First-principles data

Sc6GaTe5 (C2/m) by r²SCAN+rVV10 → computed Eg^SOC 0.00 eV
LaRuSn2 (Cmcm) by DFT (r2SCAN) → computed Eg^SOC 0.00 eV
CuGaTe2 (R3m) by hybrid DFT (HSE06) → computed Eg^SOC 0.00 eV; vs experiment: CuGaTe2 (chalcopyrite, I-42d): band gap = 1.23 eV
TlLaO (P4/nmm) by DFT (r2SCAN) → computed Eg^SOC 0.00 eV
TaV3Mo8 (Cmmm) by DFT (r2SCAN) → computed Eg^SOC 0.00 eV
ditungsten trinitride (P31) by hybrid DFT (HSE06) → computed Eg^SOC 0.00 eV
ScHfFe2 (P4/mmm) by DFT (r2SCAN) → computed Eg^SOC 0.00 eV
ordered Ga1.75Al0.25O3 (P-1) by hybrid DFT (HSE06) → computed Eg^SOC 4.38 eV
RhPd2Bi (P4/mmm) by hybrid DFT (HSE06) → computed Eg^SOC 0.00 eV
HfZrNiSi2 (C2/m) by DFT (r2SCAN) → computed Eg^SOC 0.00 eV
MnRhIr3 (Cm) by DFT (r2SCAN) → computed Eg^SOC 0.00 eV
Gd3OsAl3Ge2 (P-62m) by DFT (r2SCAN) → computed Eg^SOC 0.00 eV